DFT results

Within DFT-r2SCAN, an O atom (bonded to 1 In and 3 Zn; 3.04 Å from the defect) at interstitial H (charge +1; as a hydroxyl; nearest metals Zn at 2.4 Å, Zn at 2.5 Å, Zn at 2.6 Å, In at 2.7 Å and Zn at 3.0 Å) in amorphous indium zinc oxide with an atomic In:Zn ratio of 1:2 (remark: not checked against measurements; a learned potential made the glass; without the cell's charged background, about 0.2 eV higher per unit of positive charge; with the core hole its sign may differ) is found to have an initial-state O 1s binding-energy shift (relative to its element's mean in the defect-free film) of 0.41 eV and an initial-state O 1s binding-energy shift (relative to the same atom without the defect) of 0.21 eV. Within HSE06-D3(BJ)//r²SCAN+rVV10, the reaction Ge-H* + WF6 → Ge-WF5* + HF (ligand exchange on a hydrogen-ended surface) on Ge(111), with one H on each top Ge atom (1.25 nm² cell) (remark: not checked against measurements; its electronic state is in doubt) is found to have an adsorption energy before reaction (negative if bound) of -0.30 eV. Within HSE06 on r²SCAN geometries, an O atom (bonded to 1 Ga and 2 Zn at 1.81 to 1.95 Å) in amorphous gallium zinc oxide with an atomic Ga:Zn ratio of 1:2 (sample 3, generated by quenching, no defect introduced) (remark: such values missed their lab check; a learned potential made the glass) is found to have a quadrupole coupling C_Q of ¹⁷O of 5.61 MHz. The Pd interstitial (Pd<sub>i</sub>) in ordered AlSb<sub>0.5</sub>As<sub>0.5</sub> (P-4m2) (ordered phase of the alloy) was studied in DD-RSH-CAM (remark: a lower state may be missing; this method missed its lab check on levels), where its zero phonon line (electron capture at charge +1) equals 1.12 eV. Within r²SCAN on rescaled PBEsol geometries, cleavage through a sheet of Al on Fe sites in the (100) plane of Fe (Im-3m) (3.22 Al per nm² or 1 per 4 primitive cells of the plane, neutral cell, cut between atomic planes 1.39 Å apart) (remark: the same calculation in PBEsol missed its lab check) is found to have a change in the relaxed work of separation per Al atom (its segregation energy from the crystal to the new surface, negative if it embrittles) of -0.40 eV and a relative change in the relaxed work of separation (from the pure crystal's) of -4.1 %. An ordered monolayer of the alcohol C4H10O (R-OH → RO* + H*, R = butyl, H* on a surface anion) on bare hexagonal La2O3(0001) (3.74 molecules per nm², 2 per cell) was studied in optB88-vdW on rev-vdW-DF2 geometries (remark: not checked against measurements; includes a rearrangement of the surface), where its reaction energy per molecule (from the uncoated surface and the gas, negative if favourable) equals -1.61 eV. Within HISS, a Ge dangling bond (backed by three Ge) near the interface of GeO2 on Ge(111) (1.0 Å into the Ge from interface 1, total charge 0, reaction: Ge• + H2 → Ge-H + H) (remark: one path at one site in one model; the released atom ends up bonded, not free; may include a change elsewhere in the stack; not checked against measurements) is found to have an energy of the transition state relative to the neutral dangling bond alone and H2 in the gas of 1.63 eV and an energy of the final state relative to the neutral dangling bond alone and H2 in the gas of 0.44 eV. Within r²SCAN+rVV10, an unsupported 16-cation-layer (011) slab cleaved from ferroelectric o-Hf<sub>0.5</sub>Zr<sub>0.5</sub>O<sub>2</sub> (Pca21) (P ∥ c, alternating Hf/Zr planes, unpassivated) (remark: not checked against measurements; includes the effect of the field from its faces' net charge; it may have no barrier to the lower form; only metastable) is found to have an excess stress per face along the cell's 5.25 Å edge (positive if tensile) of -3.09 N/m, an excess stress per face perpendicular to the cell's 5.25 Å edge (positive if tensile) of 0.86 N/m and a magnitude of the shear excess stress per face along the cell's 5.25 Å edge of 0.06 N/m. Within r²SCAN on r²SCAN+rVV10 geometries, a free-standing (001) film of 6 cation layers cut from tetragonal (P42/nmc) HfO2 (indexed on a 3.6 × 3.6 × 5.2 Å cell, with 1 × (O replaced by 2 F) on each face per 25 Å² cell) (remark: not checked against measurements; the film left that phase as it relaxed, and what it became depends on the search) is found to have an excess energy per surface area (mean of both faces, relative to the crystal and free HF and H2O at 0 K) of -0.443 J/m² and an energy relative to the bulk monoclinic (P21/c) phase and free HF and H2O at 0 K of 30.5 meV per cation. Within HSE06 ΔSCF on r²SCAN+rVV10 geometries, an N atom (in a molecule with no bond to the surface; bonded to 2 C and Hf; one of 3 alike) of intact adsorbed HfCp(NMe2)3 on α-cristobalite SiO2(101) with 2.4 OSiMe3 and 2.4 OH per nm² (coverage 0.61 per nm²) (remark: not checked against measurements; one of several forms of this termination) is found to have a core-level N 1s binding-energy shift (relative to N bonded to 2 C and Hf in gaseous HfCp(NMe2)3, a mean over 3 such atoms) of -0.74 eV. SiH<sub>2</sub>I<sub>2</sub> adsorbed at Ni/Si-terminated NiSi(111) with 1.9 nm⁻² of pre-adsorbed Me-amd (1.54 nm² cell, Me-amd: N,N'-dimethylacetamidinate) was studied in optB88-vdW//rev-vdW-DF2 (remark: the same calculation in rev-vdW-DF2 missed its lab check on clean surfaces; a pose with a barely broken bond is lower; an adsorbed state may be short-lived; it may split as it lands; the search may have missed a lower arrangement of the layer), where its adsorption energy (negative if bound) equals -0.82 eV. Within HSE06 on r²SCAN+rVV10 geometries, 2H-MoS<sub>2</sub>:O (P63/mmc, [O] = 7.7×10²⁰ cm⁻³, 2.08% of S sites) (bulk layered structure, periodically repeated neutral impurities, r2SCAN+rVV10 lattice of the pure host, spin-orbit coupling not included) (remark: not checked against measurements) is found to have a number of free carriers per dopant in the host's bands of 0.00 and a theoretical band gap of the undoped host of 1.489 eV. An O atom (bonded to 3 Zr at 2.07 to 2.38 Å and 1 Hf at 2.15 Å; 2.4 Å from the defect's centre; 2.7 Å into the amorphous Hf0.5Zr0.5O2 from the SiO2/Hf0.5Zr0.5O2 interface nearest the channel's lower face) at an O vacancy (charge 0; 0.9 Å into the amorphous Hf0.5Zr0.5O2 from the SiO2/Hf0.5Zr0.5O2 interface nearest the channel's lower face) in a stack of Hf<sub>0.5</sub>Zr<sub>0.5</sub>O<sub>2</sub>/SiO<sub>2</sub>/Si(001) was studied in r²SCAN ΔSCF on HSE06 geometries (remark: atoms' shifts narrowly missed their lab check; one small model of the interface; without the defect, a final state kept from drawing electrons into an empty level; a final state kept from drawing electrons into an empty level), where its core-level O 1s binding-energy shift (relative to the same atom without the defect) equals 0.16 eV. An O atom (bonded to O and 2 Zn of the surface) of adsorbed atomic O on hydroxyl-terminated wurtzite ZnO(0001) with bridging OH at a surface density of 5.6 nm⁻² (adsorbed at an areal density of 0.92/nm²) was studied in r²SCAN ΔSCF on r²SCAN+rVV10 geometries (remark: the slab has an unscreened polarization field; the slab's own field lowers the top's lines by roughly 0.2 eV against the substrate's; a bond of the surface opens; less sure, as electrons probably drifted into a level that the hole pulls down), where its core-level O 1s binding energy (from the vacuum level of the adsorbate-free surface, calibrated to one measured line) equals 534.74 eV and its core-level O 1s binding-energy shift (relative to the substrate's own line) equals 1.47 eV. The S–Be complex (SO–BeGa) in monoclinic gallia (charge 0, spin 1/2, on the Ga site with 4 O at a mean 1.84 Å and the O site with 3 Ga at a mean 1.91 Å, about Cs symmetry, nucleus: S with 1 Be at 2.17 Å and 2 Ga at 2.32 Å, part of the defect and with the most spin) was studied in DFT-HSE06 (remark: this charge is never the stable one), where its quadrupole coupling eQVzz/h of ³³S equals -37.9 MHz, its field-gradient asymmetry η equals 0.01, its net spin on the atom (in its Voronoi cell) equals 0.737 electrons, its net s spin on the atom (in its PAW sphere) equals 0.015 electrons, its net p spin on the atom (in its PAW sphere) equals 0.472 electrons and its net d spin on the atom (in its PAW sphere) equals 0.001 electrons. Within DFT-r2SCAN, N on Si's site with added H near the interface of pseudomorphic Si0.75Ge0.25 on Si(001) (at a depth of 3.1 Å in the Si<sub>0.75</sub>Ge<sub>0.25</sub> from interface 1) (remark: one site in one model; not checked against measurements) is found to have a passivation reaction energy (negative if exothermic) exchanging atoms with H2 molecules (Fermi level at mid-gap of Si0.75Ge0.25) of -0.62 eV.